## a-SiO$_{2}$ (4.1 OH/nm²), reaction O-[C5H13O2Si]* + Ru(EtCp)(dmpd) → O-Ru(EtCp)* + [C5H13O2Si]dmpd (Ru(EtCp)(dmpd) = (2,4-dimethylpentadienyl)(ethylcyclopentadienyl)ruthenium) at a full inhibitor layer of trimethoxy(propyl)silane (bound by Si(nPr)(OMe)3 + H* → SiC5H13O2* + CH4O; 2.8 per nm²), less one molecule per cell,, cell footprint 1.45 nm², gas pressure set to 10 Pa
transition-state theory on HSE06-D3(BJ)//r2SCAN+rVV10 results
remark: not checked against measurements; a higher saddle may lie on the way; from a constrained structure, not a true saddle; one patch of a glass that a learned potential made; the slab has a lower form; with estimated vibrations
log10(k/s⁻¹) from the adsorbed state at 250 °C: -16.8

## hydroxylated α-Al2O3(0001), with 15.3 bridging OH per nm², band of the Al-O stretch of OH bonded to two Al (3 modes per cell) at the reacting site after the step O-H* + Hf(MeCp)2Me(OMe) → O-Hf(MeCp)2(OMe)* + CH4, 1.4 nm² cell
rev-vdW-DF2 results
remark: the product may have lower forms
mean bond distance of the stretching bonds: 1.800 angstrom